Simulation summary

bare Ru(0001) versus 4H-SiC(0001), with one H on each top Si atom, initial uptake of (1-ethyl-1,4-cyclohexadiene)(ethylbenzene)ruthenium with no inhibitor, p_precursor = 10 Pa; transition-state theory on rev-vdW-DF2//r2SCAN+rVV10 (no better than guessing on published processes) (remark: this method missed its lab check on sticking probabilities; first steps on ideal surfaces, not a film's selectivity; this approach missed its lab check on selectivity; uptake on H-terminated SiC may be too low; uptake on Ru(0001) may be too high); decadic logarithm of the precursor uptake rate on Ru(0001) divided by that on H-terminated SiC at 150 °C 18.1; decadic logarithm of the precursor uptake rate on Ru(0001) divided by that on H-terminated SiC at 250 °C 15.4; decadic logarithm of the precursor uptake rate on Ru(0001) divided by that on H-terminated SiC at 350 °C 13.6